{"formula": "weberite-type La₃TaO₇", "xc": "evGW0@r²SCAN", "calculated band-gap energy [eV]": 5.73, "measured": "band gap = 4.6 eV (orthorhombic weberite)"}
{"formula": "CdPbSe₂", "sg": "Pmc2₁", "xc": "DFT-HSE06", "lowest zone-centre optic mode frequency (negative when imaginary) [cm-1]": 18.68}
{"formula": "RuPt", "sg": "Pmma", "xc": "DFT-r2SCAN", "ρ(300 K) [μΩ-cm]": 22.0}
{"formula": "SrZnO₂", "sg": "R-3m", "case": "-2% equibiaxial strain in (10-10)", "xc": "DFT-PBEsol", "strain energy [meV per atom]": 6.589, "average in-plane normal stress (+ tensile, − compressive) [GPa]": -2.872}
{"formula": "PtSe₂", "sg": "R-3m", "xc": "rVV10", "lowest zone-centre optic mode frequency (negative when imaginary) [cm-1]": 157.7}
{"formula": "SrCdS2O8", "sg": "R-3", "case": "on the lattice of SrMgS2O8", "xc": "DFT-r2SCAN", "remark": "without LO-TO splitting", "highest Γ-point phonon frequency [cm-1]": 1189}
{"formula": "ordered Sn₀.₁₂₅Si₀.₈₇₅", "sg": "Cm", "xc": "DFT-HSE06", "calculated lowest direct bandgap [eV]": 1.059}
{"formula": "Mn₆InGaC₂", "sg": "Fm-3m", "case": "-2% uniaxial deformation along [001]", "xc": "DFT-r2SCAN", "remark": "without LO-TO splitting", "highest Γ-point phonon frequency [cm-1]": 684}
{"formula": "PbZrO₃", "sg": "R-3", "xc": "vdW-DF3-opt1", "calculated band-gap energy [eV]": 2.91}
{"formula": "LiSrAs", "sg": "P-6m2", "xc": "DFT-HSE06", "calculated lowest direct bandgap [eV]": 1.530}
{"formula": "RuAl", "sg": "P213", "xc": "DFT (LDA)", "electronic density of states near the Fermi level (within about 0.2 eV) [states/eV per atom]": 0.741}
{"formula": "AlBNP", "sg": "Pmm2", "case": "+1.2% uniaxial deformation along [001]", "xc": "DFT-r2SCAN", "cell length a [Å]": 2.765, "length of lattice vector b [Å]": 3.342, "c-axis length [Å]": 4.854, "crystallographic density D_x [g/cm³]": 3.064, "mean nearest-neighbor separation [Å]": 1.793, "shortest Al nearest-neighbour distance [Å]": 1.913}
{"formula": "Ba₂ZnH₆", "sg": "P-3m1", "case": "under biaxial strain of +2.4% in the (0001) plane, other dimensions fixed", "xc": "r²SCAN+D4", "strain energy [meV per atom]": 5.666, "average in-plane normal stress (+ tensile, − compressive) [GPa]": 2.739}
{"formula": "Na₂CdSnSeS₃", "sg": "P1", "xc": "DFT-r2SCAN", "crystallographic density D_x [g/cm³]": 3.403, "mean nearest-neighbor separation [Å]": 2.528, "cell length a [Å]": 6.497, "length of lattice vector b [Å]": 6.557, "c-axis length [Å]": 6.891, "average distance between S and its 4 nearest neighbours [Å]": 2.627}
{"formula": "ErFe₂Si₂", "sg": "I4/mmm", "xc": "rev-vdW-DF2+U", "near-E_F spin polarization [%]": -19.15, "largest atomic spin magnetic moment [Bohr magnetons]": 2.978}
{"formula": "BaCa₂Br₆", "sg": "P-31m", "case": "+2.4% uniaxial deformation along [0001]", "xc": "DFT-HSE06", "calculated band-gap energy [eV]": 5.93}
{"formula": "orthorhombic Cu₂GeSe₃", "case": "+0.5% equibiaxial strain in (001)", "xc": "BEEF-vdW", "calculated band-gap energy [eV]": 0.00, "measured": "unstrained Cu2GeSe3 (Imm2): band gap = 0.8 eV"}
{"formula": "TiSi2C3", "sg": "Pmm2", "xc": "DFT-PBEsol", "calculated lowest direct bandgap [eV]": 1.258}
{"formula": "SrCaSb", "sg": "I4/mmm", "case": "8 GPa", "xc": "LDA+SOC", "volume [Å^3/atom]": 27.3}
{"formula": "rhombohedral BiFeO₃", "sg": "R3c", "case": "-1% equibiaxial strain in (0001)", "xc": "DFT-HSE06", "remark": "without LO-TO splitting", "highest Γ-point phonon frequency [cm-1]": 687, "measured": "unstrained BiFeO3 (R3c): highest zone-centre phonon = 598.84 cm⁻¹ (E mode, highest Raman-active mode)"}
{"formula": "V₂Ir₃Sn", "sg": "P4/mmm", "xc": "MACE-MPA-0 (machine-learned potential)", "lowest zone-centre optic mode frequency (negative when imaginary) [cm-1]": 25.54}
{"formula": "Zr₄S₂TeSe₅", "sg": "P1", "xc": "rVV10", "remark": "doubtful: it relaxed to a cell whose proportions differ from the given one's by over 8%", "ΔE_f [eV atom⁻¹]": -1.35}
{"formula": "In₂Ga₂PAs₃", "sg": "P3m1", "case": "6 GPa", "xc": "PET-MAD-S 1.6 (machine-learned potential)", "lowest zone-centre optic mode frequency (negative when imaginary) [cm-1]": 36.19}
{"formula": "Al₃B₂P₅", "sg": "Imm2", "xc": "DFT-HSE06", "calculated band-gap energy [eV]": 1.22}